ωB97M-V/SMD//B3LYP-D4 with no outer waters predicts that [Cu(H$_2$O)$_6$]²⁺ + C$_6$H$_{18}$N$_4$ = [Cu(C$_6$H$_{18}$N$_4$)(H$_2$O)]²⁺ + 5 H$_2$O (aqueous) (ligand, in any protonation state: triethylenetetramine) (remark: this method missed its lab check; the method's mean absolute error on like measurements is 9.3 log units) has a log K for binding at 25 °C of 36.9 and a standard-state reaction Gibbs free energy (25 °C) of -210.9 kJ mol⁻¹.
HSE06//r2SCAN+rVV10 predicts that the removal of one surface atom as SiCl4(g) on initially bare Si(111), with adatoms and rest atoms (2×2), after adsorbing 3.9 HCl per nm² (1.53 nm² cell) (remark: not checked against measurements; a rebuilt layer, which a real surface needn't reach; an upper bound) has a lowest removal energy found among the sites, with any ligands supplied by the surface of 6.31 eV.
HSE06 on r2SCAN geometries gives an O atom (bonded to 1 In, 1 Ga and 2 Zn; 2.73 Å from the defect) at an O vacancy with one H 2.9 Å away (charge -1; as H on metal; the missing O was bonded to 1 In, 1 Ga and 2 Zn; the metals nearest to the vacant site are Ga at 1.7 Å, In at 1.9 Å, Zn at 2.2 Å, Zn at 2.3 Å and In at 3.6 Å) in a-InGaZnO (In:Ga:Zn = 3:2:1) (remark: such values missed their lab check; a learned potential made the glass; it may ionize in a larger cell; metals trap two of the electrons, and in HSE06 such forms are almost never as stable as charge +1) a nuclear quadrupole coupling constant C_Q of ¹⁷O of -3.27 MHz.
r2SCAN on HSE06 geometries predicts that a zirconium–vacancy defect pair (Zr$_{\mathrm{Al}}$–v$_{\mathrm{Al}}$) in wurtzite aluminum nitride (charge +1, spin 3/2, about Cs symmetry, nucleus: N with 2 Al at 1.84 to 1.85 Å and 1 Zr at 1.96 Å, 3.27 Å from the atom with the most spin) (remark: the ground state is unsure; in a test radical the isotropic part was over 25% off the all-electron value) has an a$_{iso}$(¹⁴N) of 7.43 MHz and a ¹⁴N dipolar HFCC A$_{dip}$ (A∥ = A$_{iso}$ + 2A_dip) of 2.83 MHz.
hybrid DFT (HSE06) predicts that a boron–nitrogen defect pair (B$_{\mathrm{Ge}}$–N$_{\mathrm{Ge}}$) in diamond-cubic germanium (net spin 2 μB at charge -2 and 1 μB at charge -3) (remark: one charge is never the lowest (negative U); the spin is unsure; a lower electronic state was found; it has rearranged away from the named sites; the pair isn't bound at some charges; such values missed their lab check) has a spectral width of the emission at T = 0 K (h⁺ capture, initial q = -3) of 0.13 eV.
rev-vdW-DF2 gives the elementary step ZrHF$_3$* → ZrF$_3$* + H* on D0₂₃-type ZrAl$_3$(110) with Al termination (remark: this method puts whole depositions too far uphill) a reaction energy with each species adsorbed separately of 0.55 eV.
hybrid DFT (HSE06) gives a beryllium–vacancy defect pair (Be$_{\mathrm{Ga}}$–v$_{\mathrm{Ga}}$) in α-gallium(III) nitride (charge -2, spin 1, about C1 symmetry, nucleus: Ga with 4 N at 1.92 to 1.97 Å, 1.92 Å from the atom with the most spin) (remark: the sign means little, as η is near 1) a ⁶⁹Ga quadrupole coupling constant of -13.8 MHz and a η of 0.91.
r2SCAN+rVV10 gives a Si atom (bonded to 2 H and 2 N, and to 2 Ru of the surface) of intact adsorbed SiH2(NHtBu)2 on Ru(0001), with a full layer of H in fcc hollows (coverage 0.63 per nm²) (remark: at best metastable, as a reacted form is lower) a shortest Si–H bond of 1.71 angstrom, a largest bonded Si–H distance of 1.72 angstrom, a silicon–nitrogen bond length of 1.72 angstrom, an adsorbate–substrate bond distance d(Si–Ru) of 2.45 angstrom and a height above the topmost non-hydrogen atom of the adsorbate-free surface of 2.3 angstrom.
r2SCAN+rVV10 predicts that the band of the symmetric C-H stretch of CH3 bonded to N (2 modes per cell) at the reacting site before the step O-H* + O-SiMe2(NMe2)* → (O)2SiMe2* + HNMe2 (earlier: SiMe2(NMe2)2 binds at O-H and loses NMe2 as HNMe2) on surface-hydroxylated α-Al$_2$O$_3$(0001) with bridge-bonded OH at an areal density of 15.3 nm⁻² (1.4 nm² cell) (remark: not checked against measurements) has an infrared band strength per cell for out-of-plane polarisation of 150 km/mol.
RPBE on rescaled r2SCAN geometries predicts that a freestanding (111) thin film (t = 1.18 nm) of molybdenum [Im$\bar{3}$m, No. 229] (13 atomic layers, with 5.8 N atoms/nm² adsorbed in an ordered layer on the top face, 300 K, current along [1-21]) (remark: not checked against measurements) has a Sharvin conductance per unit width of 6.61 G₀/nm, a ballistic conductance per unit cross-sectional area of 0.430 ×10¹⁵ S/m², a ballistic conductance per unit area relative to bulk of 0.355, a relative conductivity σ/σ$_{bulk}$ (constant-τ approximation, same τ for both) of 0.113 and a fraction of the adsorbate-free film's ballistic conductance along the same lattice direction of 0.860.
B3LYP-D4/C-PCM predicts that the intermediate in the aqueous cleavage of the Si-O bond of Si(OH)2-O in the ring Si(OH)2O(Si(OH)2O) (a cluster model of strained SiO2) by HF with H3O⁺ (3 further explicit waters, etchant at 1 mol/L, its parts already together, associative path; at this point: adduct) has a Si–O(leaving group) distance of 1.792 angstrom, a new Si–F bond length of 1.667 angstrom and a ∠(new ligand–central atom–leaving group) of 88 °.
dielectric-dependent r2SCAN hybrid on r2SCAN geometries gives substitutional Zn on the Ga site at the Sb-core 30° Shockley partial in gallium antimonide [F$\bar{4}$3m, No. 216] (Burgers vector 1/6⟨112⟩, line along ⟨110⟩, glide plane (111), core structure: glide set, with its core atoms paired along the line, one defect per 17.3 Å of line) (remark: the same calculation in r2SCAN missed its lab check in Si; includes the potential of a charged line, which depends on the cell; an electronic state is unsure) a binding energy to the dislocation in charge state -1 (positive = attractive) of 0.28 eV.
hybrid DFT (HSE06) predicts that a silver substitutional on magnesium (Ag$_{\mathrm{Mg}}$) in rock salt magnesia (charge +1, spin 1, about Oh symmetry, nucleus: Ag with 6 O at 2.15 Å, part of the defect and with the most spin) (remark: transition-metal guests' couplings missed their lab check; the orbital term is left out, and may be large) has a b(¹⁰⁷Ag) (A∥ = a + 2b) of 0.00 MHz.
r2SCAN ΔSCF on r2SCAN+rVV10 geometries gives an N atom (bonded to 2 H and C, and to La of the surface; donating 2 H bonds to O) of intact adsorbed aniline on La$_2$O$_3$(0001) (hexagonal phase, clean surface) (coverage 0.83 per nm²) (remark: not checked against measurements; a little less sure, as it converged slowly) a ΔBE(N 1s) vs. N bonded to 2 H and C in C6H5NH2(g) of -1.18 eV and a final-state (screening) part of the N 1s shift (relative to N bonded to 2 H and C in gaseous aniline) of -1.53 eV.
hybrid DFT (HSE06) gives a lanthanum–tantalum defect pair (La$_{\mathrm{Hf}}$–Ta$_{\mathrm{Hf}}$) in hafnia [Pca2$_1$, No. 29] (charge -1, spin 1/2, about C1 symmetry, nucleus: Ta with 7 O at 1.94 to 2.26 Å, part of the defect and with the most spin) (remark: the electron may be partly the host's own) a net unpaired spin inside the atomic Voronoi polyhedron of 0.673 electrons, a spin-up minus spin-down s occupation in the atom's PAW sphere of 0.085 electrons, a PAW-sphere p spin population of the atom of 0.003 electrons, a d contribution to the site's PAW-sphere spin magnetisation of 0.651 electrons and a f-orbital spin population in the atom's PAW sphere of 0.001 electrons.
HSE06 ΔSCF on r2SCAN+rVV10 geometries gives a surface Zn atom (bonded to 2 O, and to 2 F of the adsorbate; 0.2 Å above the adsorbate-free surface's top heavy atom) beside intact adsorbed MoF6 on clean wurtzite ZnO(10$\bar{1}$0) (coverage 0.75 per nm²) (remark: its lab check passed, but had no case like this; its calibration, in a metal, may not carry over; at best metastable, as a reacted form is lower; a bond of the surface opens) a binding energy E$_b$ of the zinc 2p3/2 level with respect to the vacuum level of the surface without adsorbates (calibrated to one measured line) of 1027.27 eV.